Calculated properties

Q: What does PBE0-D3(BJ)//ωB97X-D3(BJ) give for the gas-phase dissociative electron attachment e⁻ + AlMe2(NC4H8) → AlMe(NC4H8) + CH3⁻ (ligand: pyrrolidino) (remark: not checked against measurements)?
A: The reaction threshold energy from thermochemistry at 0 K is 3.50 eV.

Task: estimate the r²SCAN-D4//ωB97X-D3(BJ) result for the gas-phase dissociative electron attachment e⁻ + TePhCl → TePh⁻ + Cl (remark: not checked against measurements).
Answer: reaction threshold energy from thermochemistry at 0 K 0.50 eV

Q: What does CCSD(T)//ωB97X-D3(BJ) give for the gas-phase dissociative electron attachment e⁻ + SnH3(NHtBu) → SnH2(NHtBu) + H⁻ (remark: not checked against measurements)?
A: The reaction threshold energy from thermochemistry at 0 K is 2.35 eV.

Q: What does ωB97M-V//ωB97X-D3(BJ) give for the gas-phase dissociative ionization e⁻ + SeCl(OSiMe3) → Se(OSiMe3)⁺ + Cl + 2 e⁻ (remark: not checked against measurements)?
A: The reaction threshold energy from thermochemistry at 0 K is 10.69 eV.

Task: estimate the ωB97M-V//ωB97X-D3(BJ) result for the gas-phase dissociative electron attachment e⁻ + NbCl4(OSiMe3) → NbCl3(OSiMe3)⁻ + Cl (remark: not checked against measurements).
Answer: reaction threshold energy from thermochemistry at 0 K 1.06 eV

Task: estimate the r²SCAN-D4//ωB97X-D3(BJ) result for the gas-phase ion-pair formation e⁻ + Hf(NMe2)3(O2CH) → Hf(NMe2)3⁺ + O2CH⁻ + e⁻ (remark: not checked against measurements).
Answer: reaction threshold energy from thermochemistry at 0 K 7.64 eV

Q: What does r²SCAN-D4//ωB97X-D3(BJ) give for the gas-phase dissociative ionization e⁻ + CrO2(OH)(OiPr) → CrO2(OiPr) + OH⁺ + 2 e⁻ (remark: not checked against measurements; the double hybrid and the other functionals disagree)?
A: The reaction threshold energy from thermochemistry at 0 K is 16.81 eV.

Task: estimate the PBE0-D3(BJ)//ωB97X-D3(BJ) result for the gas-phase dissociative electron attachment e⁻ + YCl2(NEt2) → YCl(NEt2) + Cl⁻ (remark: not checked against measurements).
Answer: reaction threshold energy from thermochemistry at 0 K 1.78 eV

Q: What does ωB97M-V//ωB97X-D3(BJ) give for the gas-phase ion-pair formation e⁻ + PtCl2(cod) → PtCl(cod)⁺ + Cl⁻ + e⁻ (cod: 1,5-cyclooctadiene) (remark: not checked against measurements)?
A: The reaction threshold energy from thermochemistry at 0 K is 6.80 eV.

Task: estimate the B2GP-PLYP-D3(BJ)//ωB97X-D3(BJ) result for the gas-phase ion-pair formation e⁻ + Mg(NHMe)(NEtMe) → Mg(NHMe)⁻ + NEtMe⁺ (rearranged) + e⁻ (remark: not checked against measurements).
Answer: reaction threshold energy from thermochemistry at 0 K 7.13 eV

Q: What does PBE0-D3(BJ)//ωB97X-D3(BJ) give for the gas-phase dissociative ionization e⁻ + Sn(OEt)4 → Sn(OEt)3⁺ + OEt + 2 e⁻ (remark: not checked against measurements; a structure keeps a stray imaginary mode)?
A: The reaction threshold energy from thermochemistry at 0 K is 10.15 eV.

Task: estimate the CCSD(T)//ωB97X-D3(BJ) result for the gas-phase ion-pair formation e⁻ + Ni(MeCp)F → Ni(MeCp)⁺ + F⁻ + e⁻ (remark: not checked against measurements; a ground state's spin is unsure).
Answer: reaction threshold energy from thermochemistry at 0 K 8.68 eV

Q: What does CCSD(T)//ωB97X-D3(BJ) give for the gas-phase ion-pair formation e⁻ + Cr(C6H6) → Cr⁻ + C6H6⁺ + e⁻ (remark: not checked against measurements)?
A: The reaction threshold energy from thermochemistry at 0 K is 8.91 eV.

Q: What does CCSD(T)//ωB97X-D3(BJ) give for the gas-phase dissociative electron attachment e⁻ + Ru(CO)(PMe3) → Ru(PMe3)⁻ + CO (remark: not checked against measurements; some of this molecule's thresholds have a large triples correction; a ground state's spin is unsure)?
A: The reaction threshold energy from thermochemistry at 0 K is 1.78 eV.

Q: What does ωB97M-V//ωB97X-D3(BJ) give for the gas-phase dissociative ionization e⁻ + AsCl2(hmds) → AsCl(hmds)⁺ + Cl + 2 e⁻ (hmds: bis(trimethylsilyl)amido) (remark: not checked against measurements)?
A: The reaction threshold energy from thermochemistry at 0 K is 9.95 eV.

Q: What does ωB97M-V//ωB97X-D3(BJ) give for the gas-phase dissociative ionization e⁻ + TiH(iPr)3 → Ti(iPr)3 + H⁺ + 2 e⁻ (remark: not checked against measurements)?
A: The reaction threshold energy from thermochemistry at 0 K is 16.23 eV.

Task: estimate the B2GP-PLYP-D3(BJ)//ωB97X-D3(BJ) result for the gas-phase dissociative ionization e⁻ + HfBr(NMe2)2 → HfBr(NMe2) + NMe2⁺ (rearranged) + 2 e⁻ (remark: not checked against measurements; the spin-orbit correction may lower a closed shell slightly too much).
Answer: reaction threshold energy from thermochemistry at 0 K 9.69 eV

Q: What does ωB97M-V//ωB97X-D3(BJ) give for the gas-phase dissociative ionization e⁻ + Pt(CO)2(PMe3) → Pt(CO)(PMe3)⁺ + CO + 2 e⁻ (remark: not checked against measurements; far from the other functionals)?
A: The reaction threshold energy from thermochemistry at 0 K is 8.10 eV.

Q: What does CCSD(T)//ωB97X-D3(BJ) give for gas-phase formation of the bare Si⁺ ion via e⁻ + Si(NiPr$_2$) → Si⁺ + NiPr$_2$ + 2e⁻ (remark: not checked against measurements)?
A: The reaction threshold energy from thermochemistry at 0 K is 12.00 eV.

Q: What does ωB97M-V//ωB97X-D3(BJ) give for the gas-phase ion-pair formation e⁻ + MoO2(NH2)(iPr-amd) → MoO2(iPr-amd)⁺ + NH2⁻ + e⁻ (iPr-amd: N,N'-diisopropylacetamidinato) (remark: not checked against measurements)?
A: The reaction threshold energy from thermochemistry at 0 K is 9.19 eV.

Task: estimate the PBE0-D3(BJ)//ωB97X-D3(BJ) result for the gas-phase dissociative ionization e⁻ + PCl2(SMe) → PCl2 + SMe⁺ (rearranged) + 2 e⁻ (remark: not checked against measurements).
Answer: reaction threshold energy from thermochemistry at 0 K 10.62 eV

Q: What does ωB97M-V//ωB97X-D3(BJ) give for the gas-phase dissociative ionization e⁻ + RhCp(vtms)(CO) → RhCp(CO) + SiMe3(vinyl)⁺ + 2 e⁻ (vtms: vinyltrimethylsilane) (remark: not checked against measurements; a ground state's spin is unsure)?
A: The reaction threshold energy from thermochemistry at 0 K is 11.06 eV.

Task: estimate the ωB97M-V//ωB97X-D3(BJ) result for the gas-phase dissociative electron attachment e⁻ + CrO2(OiPr)2 → CrO2(OiPr) + OiPr⁻ (remark: not checked against measurements; the double hybrid and the other functionals disagree).
Answer: reaction threshold energy from thermochemistry at 0 K 1.18 eV

Task: estimate the CCSD(T)//ωB97X-D3(BJ) result for the gas-phase dissociative ionization e⁻ + Ni(MeCp)H → Ni(MeCp)⁺ + H + 2 e⁻ (remark: not checked against measurements; a ground state's spin is unsure).
Answer: reaction threshold energy from thermochemistry at 0 K 9.55 eV

Q: What does r²SCAN-D4//ωB97X-D3(BJ) give for the gas-phase dissociative ionization e⁻ + IrCp(vtms) → IrCp + SiMe3(vinyl)⁺ + 2 e⁻ (vtms: vinyltrimethylsilane) (remark: not checked against measurements)?
A: The reaction threshold energy from thermochemistry at 0 K is 12.24 eV.

Q: What does r²SCAN-D4//ωB97X-D3(BJ) give for the reaction Cr(CO)$_5$(PF$_3$)(g) + e⁻ → Cr(CO)$_4$(PF$_3$)(g) + CO⁺(g) + 2e⁻ (remark: not checked against measurements)?
A: The reaction threshold energy from thermochemistry at 0 K is 15.84 eV.

Q: What does CCSD(T)//ωB97X-D3(BJ) give for the gas-phase dissociative electron attachment e⁻ + SiBr(OMe)3 → SiBr(OMe)2⁻ + OCH3 (remark: not checked against measurements)?
A: The reaction threshold energy from thermochemistry at 0 K is 3.07 eV.

Task: estimate the B2GP-PLYP-D3(BJ)//ωB97X-D3(BJ) result for the gas-phase dissociative electron attachment e⁻ + LaH(NEtMe)2 → LaH(NEtMe) + NEtMe⁻ (remark: not checked against measurements).
Answer: reaction threshold energy from thermochemistry at 0 K 3.01 eV

Q: What does ωB97M-V//ωB97X-D3(BJ) give for the gas-phase dissociative ionization e⁻ + ZrF(NMe2) → ZrF + NMe2⁺ (rearranged) + 2 e⁻ (remark: not checked against measurements; a ground state's spin is unsure)?
A: The reaction threshold energy from thermochemistry at 0 K is 9.42 eV.

Q: What does CCSD(T)//ωB97X-D3(BJ) give for the gas-phase ion-pair formation e⁻ + GaF3(OMe2) → GaF2(OMe2)⁺ + F⁻ + e⁻ (remark: not checked against measurements)?
A: The reaction threshold energy from thermochemistry at 0 K is 9.34 eV.

Task: estimate the r²SCAN-D4//ωB97X-D3(BJ) result for neutral loss of CO on electron ionization of gaseous Cr(CO)$_5$(NH$_3$) (products: Cr(CO)$_4$(NH$_3$)⁺ + CO + 2 e⁻) (remark: not checked against measurements; the double hybrid and the other functionals disagree; a ground state's spin is unsure).
Answer: reaction threshold energy from thermochemistry at 0 K 9.13 eV

Task: estimate the ωB97M-V//ωB97X-D3(BJ) result for the gas-phase dissociative ionization e⁻ + HfMe(NMe2) → HfMe + NMe2⁺ (rearranged) + 2 e⁻ (remark: not checked against measurements; the spin-orbit correction may lower a closed shell slightly too much).
Answer: reaction threshold energy from thermochemistry at 0 K 9.68 eV